Computed values

LDA gives RhPtMo₆ (space group Pm3̄, No. 200) a volume of 14.8 Å³/atom.